Calculated properties

* reaction Ru(dmbd)(CO)3* + O* → Ru(dmbd)(CO)2* + CO2* on Ru(10-15) precovered with 5.9 O per nm², 1.69 nm² cell, dmbd: 2,3-dimethylbutadiene: harmonic transition-state theory on RPBE//rev-vdW-DF2 (remark: the layer rearranges into a higher form than its reference, and a lower one may exist; the search may have missed a lower arrangement of the layer; may be too fast, as any rise to the separated fragments isn't counted) log10 of the forward rate coefficient in s⁻¹ per surface site at 200 °C, for unit coverages of the reactants -1.4, log10 of the forward rate coefficient in s⁻¹ per surface site at 300 °C, for unit coverages of the reactants 1.1, log10 of the forward rate coefficient in s⁻¹ per surface site at 400 °C, for unit coverages of the reactants 2.9